amorphous InGaZnO4, Zn atom (bonded to 4 O; 3.66 Å from the defect) at an O vacancy holding one H (charge +1; as H on metal; the missing O was bonded to 2 Ga and 2 Zn; nearest metals Zn at 1.7 Å, Ga at 1.7 Å, Ga at 2.3 Å, Zn at 2.6 Å and Zn at 3.6 Å)
functional: DFT-r2SCAN
remark: such values missed their lab check; a learned potential made the glass
⁶⁷Zn quadrupole coupling C_Q (eQV_zz/h): 20.5 MHz
η (EFG): 0.48

amorphous SiO2 with 4.1×10¹⁴ OH/cm², tricarbonyl(cycloheptatriene)molybdenum adsorbed on a full inhibitor layer of trimethoxy(propyl)silane (bound by Si(nPr)(OMe)3 + H* → SiC5H13O2* + CH4O; 2.8 per nm²), less one molecule per cell,, 1.45 nm² supercell
functional: r2SCAN+rVV10
remark: one patch of a glass that a learned potential made; the slab has a lower form
shortest intermolecular H···H contact (molecule to inhibitor): 2.15 Å
elevation of the precursor's Mo above the highest non-hydrogen atom of the undisturbed layer: 0.2 Å
Bader net charge of the adsorbate: -0.02 e

reaction Mo((CH3)3CN)2(CH3)Cl* + H* → Mo((CH3)3CN)2Cl* + CH4* on Mo(110)
functional: optB88-vdW//rev-vdW-DF2
remark: the same calculation in rev-vdW-DF2 missed its lab check; a ligand is bound by another atom than usual; further bonds break past the saddle
ETS − EIS, with the reactants adsorbed separately as the initial state: 1.08 eV

monoclinic hafnium oxide, Ta interstitial (Ta_{i}), charge +1, atom: Hf with 7 O at 2.05 to 2.32 Å and 1 Ta at 2.57 Å, 2.6 Å from the defect
functional: HSE06 ΔSCF on r2SCAN geometries
remark: such values missed their lab check, which had only other elements; the frozen core may make Hf's shifts 10 to 20% too large; less sure, as charge may have moved towards the hole
Hf 4f BE shift vs. pristine crystal: -1.38 eV

a-HfO2 on a-Al2O3, Al atom (bonded to 3 O at 1.81 to 1.86 Å and 1 Hf at 2.99 Å; 1.6 Å from the defect's centre; 0.2 Å into the amorphous HfO2 from the interface) at an O vacancy (charge -1; spin moment 1 μB; 1.7 Å into the amorphous HfO2 from the interface) in a stack
functional: HSE06 ΔSCF
remark: atoms' shifts narrowly missed their lab check; one small model of the interface; the mean of any spin-split line; includes a wider rearrangement of the stack; the frozen core made Al's shifts 12% off in test molecules; the band offset between the layers probably has the wrong sign
Al 2p binding energy shift relative to the average inside the defect-free amorphous Al2O3: -1.26 eV

cubic zinc telluride (ZnTe) (space group No. 216), (110) antiphase boundary, after a lateral shift from the ideal structure
functional: LDA on r2SCAN geometries
remark: not checked against measurements
fault energy per unit area: 1121 mJ/m²

amorphous In-Zn-O with In:Zn = 1:3, In atom (with a share of the trapped electrons; neighbours O at 2.16, 2.20, 2.27, 2.36 and 2.44 Å; nearest metal Zn at 3.07 Å; 1.9 Å from the defect) at an O vacancy (charge 0; the missing O was bonded to 2 In and 1 Zn; nearest metals Zn at 1.6 Å, In at 1.9 Å, In at 2.3 Å, Zn at 2.7 Å and Zn at 3.1 Å)
functional: DFT-r2SCAN
remark: such values missed their lab check, which had only other elements; a learned potential made the glass; it may ionize in a larger cell
¹¹⁵In quadrupolar coupling constant C_Q: 208 MHz
η (EFG): 0.61

reaction Ru(chd)* + O* → Ru* + cyclo[CH(O)CH2CH2CHCHCH]* on Ru(0001), chd: 1,3-cyclohexadiene
functional: optB88-vdW//rev-vdW-DF2
remark: the same calculation in rev-vdW-DF2 missed its lab check
ETS − EIS, with the reactants adsorbed separately as the initial state: 2.24 eV

Si(100)-p(2×2) (clean, buckled dimers), C atom (in C3H9Si; bonded to 3 H and Si; one of 3 alike) of the adsorbed product of the step SiMe3Cl → SiMe3* + Cl*, adsorption density 0.85 nm⁻²
functional: r2SCAN ΔSCF on r2SCAN+rVV10 geometries
remark: not checked against measurements; the product may have lower forms
C 1s binding energy minus that of C bonded to 3 H and one Si in Si(CH3)3Cl gas: -1.14 eV
initial-state part of the C 1s shift (relative to C bonded to 3 H and Si in gaseous SiMe3Cl): 0.43 eV
final-state (screening) part of the C 1s shift (relative to C bonded to 3 H and Si in gaseous SiMe3Cl): -1.57 eV

1,3-dimethylimidazol-2-ylidene adsorbed on hydroxylated α-Al2O3(0001), with 15.3 bridging OH per nm², coverage 0.73 per nm², intact
functional: ωB97M-V//r2SCAN+rVV10
remark: not checked against measurements
adsorption energy, negative when adsorption is favourable: -0.86 eV

the gas-phase ion-pair formation e⁻ + CH2FCH2 → CH2FCH⁺ (rearranged) + H⁻ + e⁻, parent molecule: 2-fluoroethyl radical
functional: ωB97M-V//ωB97X-D3(BJ)
remark: not checked against measurements
thermochemical threshold Eth(0 K): 10.68 eV

the transition state of the gas-phase reaction SiCl3(CH2CH2CH3) + Si(NH2)(OSiH3)3 → SiCl2(NH2)(CH2CH2CH3) + SiCl(OSiH3)3, singlet path, step 2 of 2; second reactant: a molecular model of an amino group on oxide; surface modeled: silicon oxynitride
functional: ωB97X-D3(BJ)
silicon–chlorine distance for the bond that the reaction forms: 2.67 Å
Si-Cl MBO (bond formed on reaction): 0.41

amorphous Si3N4 with surface densities of 4.3 NH2 and 4.3 NH per nm², inhibitor layer of ethanol (bound by EtOH → C2H5O* + H*, opening a bond of the surface), 1.16 nm² supercell
functional: r2SCAN+rVV10
remark: this method missed its lab check on layers' densities and losses; one more molecule would fit; one patch of a glass that a learned potential made; sensitive to the site; the slab has a lower form; this layer may not form
differential adsorption reaction energy per molecule, 0.9 → 1.7 molecules/nm² (negative = exothermic): -1.45 eV
differential adsorption reaction energy per molecule, 1.7 → 2.6 molecules/nm² (negative = exothermic): -0.95 eV